{"compound": "Si(110) with a single hydrogen atom chemisorbed on each first-layer silicon atom", "system": "etch step (*Si)(*SiH)2Si(NH2) + HF(g) → (*Si)(*SiH)SiF(NH2) + *SiH2 (HF breaking the Si-Si chain bond), 1.25 nm² cell", "method": "HSE06-D3(BJ)//r²SCAN+rVV10 with a CCSD(T) cluster correction", "remark": "not checked against measurements", "reactant adsorption energy (negative if bound) [eV]": -0.44, "product energy relative to the separated reactants [eV]": -0.06}
{"compound": "H-covered Ge(111)", "system": "reaction GaCH3(g) + H* → GaH(CH3)* (insertion in a surface bond) at a surface Ge atom, 1.25 nm² cell", "method": "r²SCAN+rVV10", "remark": "not checked against measurements", "adsorption energy before reaction (negative if bound) [eV]": -0.32, "reaction energy from separated reactants to product [eV]": -1.52}
{"compound": "α-cristobalite SiO2(101) with 4.9 single silanols per nm²", "system": "reaction O-Ni(acac)* + H2 → O-NiH* + Hacac (co-reactant's ligand exchange; following O-H* + Ni(acac)2 → O-Ni(acac)* + Hacac; the grafted Ni is bonded to one O and one OH of the surface), 1.63 nm² cell", "method": "r²SCAN+rVV10", "remark": "not checked against measurements", "adsorption energy before reaction (negative if bound) [eV]": -0.09, "reaction energy from separated reactants to separated products [eV]": 2.14, "reaction energy from separated reactants to separated products, best site found [eV]": 1.98, "reaction energy excluding product desorption (separated reactants to adsorbed products) [eV]": 1.07, "energy required to desorb the gaseous product [eV]": 1.07}
{"compound": "Si0.5Ge0.5(100)-2×1 with one H saturating the dangling bond of each dimer atom", "system": "etch step (*Ge)(*Si)(*SiH)Ge(OH) + H2O(g) → (*Ge)(*SiH)Ge(OH)2 + *SiH (H2O breaking the Ge-Si back bond), at the Ge that starts bonded to O at 1.81, Si at 2.40, Si at 2.48 and Ge at 2.45 Å, whose 2.40 Å bond breaks, 1.22 nm² cell", "method": "RPBE//r²SCAN+rVV10", "remark": "not checked against measurements; one random arrangement of the alloy", "reactant adsorption energy (negative if bound) [eV]": -0.02, "product energy relative to the separated reactants [eV]": 0.71}
{"compound": "five-coordinate site of ScF3(100)", "system": "ligand transfer F* + GaCl3 → Cl* + GaFCl2, which hands Cl to a top Sc atom (originally bonded to 5 F), 1.62 nm² cell", "method": "HSE06-D3(BJ)//r²SCAN+rVV10", "remark": "not checked against measurements", "adsorption energy before reaction (negative if bound) [eV]": -2.00, "reaction energy from the separated reactants to the separated products [eV]": 0.47}
{"compound": "hydroxylated rutile SnO2 (110) surface with terminal and bridging OH densities of 4.7 and 4.7 nm⁻² respectively", "system": "reaction OH* + N2H4 → NHNH2* + H2O (surface group's replacement), 1.29 nm² cell", "method": "r²SCAN+rVV10", "remark": "not checked against measurements; sensitive to the slab's thickness", "adsorption energy before reaction (negative if bound) [eV]": -0.68, "reaction energy from separated reactants to separated products, best site found [eV]": -0.06, "reaction energy excluding product desorption (separated reactants to adsorbed products) [eV]": -0.27}
{"compound": "(111)A-oriented InP with a clean 2×2 surface", "system": "reaction SiH4(g) → SiH3* + H* (dissociative adsorption; SiH3 goes to the P atom and H to the In atom) at two bonded surface atoms (bare In and bare P), 1.80 nm² cell", "method": "ωB97M-V//r²SCAN+rVV10", "remark": "not checked against measurements", "adsorption energy before reaction (negative if bound) [eV]": -0.28, "reaction energy from separated reactants to product [eV]": -0.11, "reaction energy at the most stable site found, from separated reactants to product [eV]": -0.44}
{"compound": "bare In0.5Ga0.5As(110)", "system": "etch step HCl(g) → Cl (on 1 In) + H (on 1 As) (HCl splitting its H-Cl bond, starting over In and As), 1.46 nm² cell", "method": "r²SCAN+rVV10", "remark": "not checked against measurements; the alloy is an ordered stand-in", "reactant adsorption energy (negative if bound) [eV]": -0.53, "product energy relative to the separated reactants [eV]": -1.14, "lowest-energy-product ΔE for the same dissociation, from separated reactants, bonding may differ from the equation [eV]": -1.25}
{"compound": "surface-fluorinated monoclinic ZrO2(-111) (F coverage: 18.0 atoms/nm²)", "system": "ligand transfer F* + SOCl2 → Cl* + SOFCl, which hands Cl to a top Zr atom (originally bonded to 5 F and 3 O), 1.33 nm² cell", "method": "ωB97M-V//r²SCAN+rVV10", "remark": "not checked against measurements; the starting site has a lower form; the surface is metastable, as it has a lower form", "adsorption energy before reaction (negative if bound) [eV]": -0.86}
{"compound": "bare GaSb(110)", "system": "etch step *GaF + HF(g) → *GaF-F + H (on 1 Sb), where F is shared with Ga (HF splitting its H-F bond; once the site has reacted with 1 HF), 1.58 nm² cell", "method": "HSE06-D3(BJ)//r²SCAN+rVV10", "remark": "not checked against measurements", "reactant adsorption energy (negative if bound) [eV]": -0.68, "product energy relative to the separated reactants [eV]": -0.24}
{"compound": "clean m-WO3(001)", "system": "etch step SF4(g) → F (on 1 W) + SF3 (on 1 O) (SF4 breaking its S-F bond), 1.08 nm² cell", "method": "RPBE//r²SCAN+rVV10", "remark": "not checked against measurements", "adsorption energy before reaction (negative if bound) [eV]": 0.16, "reaction energy relative to the separated reactants [eV]": 0.78}
{"compound": "(10-10) face of AlN with all outermost Al singly NH2-terminated and all outermost N singly H-terminated", "system": "reaction N-H* + Si2Cl6 → N-Si(SiCl3)Cl2* + HCl (first ligand exchange; SiCl3 = trichlorosilyl), 0.93 nm² cell", "method": "r²SCAN+rVV10", "remark": "not checked against measurements", "reactant adsorption energy (negative if bound) [eV]": -1.40, "reaction energy from separated reactants to separated products [eV]": -0.35, "overall reaction energy at the most favourable site found (isolated reactants → isolated products) [eV]": -0.56, "energy change on going from infinitely separated reactants to surface-bound products, before any desorb [eV]": -1.91, "ΔE_des (gaseous product) [eV]": 1.57}
{"compound": "β-ZrF4(100) surface", "system": "ligand transfer F* + TiCl4 → Cl* + TiFCl3, which hands Cl to a top Zr atom (originally bonded to 6 F; already with 1 Cl in place of as many F), 1.54 nm² cell", "method": "rev-vdW-DF2//r²SCAN+rVV10", "remark": "not checked against measurements", "adsorption energy before reaction (negative if bound) [eV]": -0.47, "reaction energy from the separated reactants to the separated products [eV]": 0.28, "E(adsorbed products) − E(separated reactants) [eV]": -0.10, "E_des(product) [eV]": 0.39}
{"compound": "clean amorphous Al2O3 surface", "system": "etch step CCl4(g) → CCl3 (near the surface, with no covalent bond to it) + Cl (on 1 Al), with the surface's Al-O formed, where the CCl3 is held as a cation (CCl4 breaking its C-Cl bond), 1.11 nm² cell", "method": "RPBE//r²SCAN+rVV10", "remark": "not checked against measurements; one patch of a glass that a learned potential made", "reactant adsorption energy (negative if bound) [eV]": 0.27, "product energy relative to the separated reactants [eV]": 0.73}
{"compound": "β-Si3N4(0001) terminated with 6.0 NH2 and 6.0 NH groups per nm²", "system": "reaction N-Ta(NtBu)(NEt2)2* + N2H4 → N-Ta(NtBu)(NEt2)(NHNH2)* + HNEt2 (co-reactant's ligand exchange; following N-H* + Ta(NtBu)(NEt2)3 → N-Ta(NtBu)(NEt2)2* + HNEt2; the grafted Ta is bonded to one NH of the surface), 1.50 nm² cell", "method": "HSE06-D3(BJ)//r²SCAN+rVV10", "remark": "not checked against measurements", "reactant adsorption energy (negative if bound) [eV]": -0.49, "reaction energy from separated reactants to separated products [eV]": -0.30, "energy change on going from infinitely separated reactants to surface-bound products, before any desorb [eV]": 0.09}
{"compound": "a-Ta2O5 with 4.7 surface OH sites per nm²", "system": "etch step *Ta + *OH + HI(g) → *Ta-I + H2O(g) (HI turning OH into H2O), at a site with one Ta that starts bonded to O at 1.86, O at 1.90, O at 1.93, O at 1.97, O at 2.16 and O at 2.17 Å, 1.27 nm² cell", "method": "rev-vdW-DF2//r²SCAN+rVV10", "remark": "not checked against measurements; one patch of a glass that a learned potential made; the surface is metastable, as it has a lower form", "reactant adsorption energy (negative if bound) [eV]": -0.47, "reaction energy from separated reactants to separated products [eV]": -0.22, "ΔE_rxn (separated reactants → separated products, best site found) [eV]": -0.46, "final-state energy relative to the separated reactants (products still adsorbed) [eV]": -0.44}